Computed values

Hf<sub>3</sub>GeO<sub>8</sub> (Pmm2), pressure: 12 GPa by GGA-PBE => calculated E<sub>g</sub>^dir 2.461 eV
Sn<sub>2</sub>SSe (Pmn2<sub>1</sub>), -1% (010) biaxial strain by rev-vdW-DF2 => volume per atom 25.7 Å^3/atom
TaSe<sub>2</sub>, freestanding sheet, constrained to the MoSe<sub>2</sub> lattice by GGA-PBE => work function φ 5.23 eV
FeMnCdPb (P4mm) by LDA => D(E) averaged from about 0.2 eV below to about 0.2 eV above E<sub>F</sub> 0.958 states/eV per atom, mean Fermi speed 2.560 10⁵ m/s, DOS spin polarization near E<sub>F</sub> -59.35 %, largest single-site spin moment (m<sub>max</sub>) 3.279 μB
GaN (Fm-3m), on the lattice of ScN by SevenNet-0 (machine-learned potential) => elastic stiffness constant C<sub>11</sub> 123.1 GPa, elastic stiffness constant C<sub>12</sub> 162.4 GPa, elastic stiffness constant C<sub>44</sub> 144.2 GPa
GeSi<sub>3</sub>O<sub>8</sub> (Fmm2), pressure: 12 GPa by GGA-PBEsol => average electron effective mass 0.68 m_0
Li2CuInAs2 (R3m), at 10 GPa by GGA-PBE => D(E) averaged from about 0.2 eV below to about 0.2 eV above E<sub>F</sub> 0.037 states/eV per atom
Cu<sub>3</sub>Ag<sub>3</sub>Sn<sub>2</sub> (P4mm), -4.5% (001) biaxial strain by r²SCAN => calculated band gap E<sub>g</sub> 0.00 eV
Ag<sub>2</sub>Sb (R-3m) by PET-OMAD-S (machine-learned potential) (remark: without LO-TO splitting) => highest phonon wavenumber at q = 0 (without LO–TO splitting) 152 cm⁻¹
GdGa<sub>3</sub>O<sub>6</sub> (Cm), +1.2% (001) biaxial strain by MACE-MPA-0+D3(BJ) (machine-learned potential) => energy relative to the unstrained structure 2.547 meV atom⁻¹, avg. in-plane stress (+ = tension) 2.745 GPa
D022 VNi<sub>3</sub>, pressure: 1.5 GPa by GGA-PBEsol => D(E) averaged from about 0.2 eV below to about 0.2 eV above E<sub>F</sub> 0.654 states/eV per atom, mean Fermi speed 2.760 10⁵ m/s
BiSbSeTe<sub>2</sub>, freestanding sheet, uniaxially strained in-plane by +1.6%, normal to a shortest lattice vector by GGA-PBEsol => directional harmonic mean hole mass ⟨1/m<sub>h</sub>*⟩⁻¹ 0.499 m_0
Si<sub>3</sub>C<sub>2</sub> (Cm) by GGA-PBE => volume per atom 12.0 Å^3/atom
KScAu<sub>2</sub>Al<sub>2</sub> (Cm) by GGA-PBE => formation energy -0.25 eV per atom
Hf<sub>2</sub>ZrAl (Pmm2), +1.6% (010) biaxial strain by PET-MAD-S 1.6 (machine-learned potential) => energy relative to the unstrained structure 6.220 meV atom⁻¹, avg. in-plane stress (+ = tension) 2.821 GPa
PI<sub>3</sub> (P6<sub>3</sub>) by SevenNet-l3i5+D3(BJ) (machine-learned potential) => volume per atom 38.0 Å^3/atom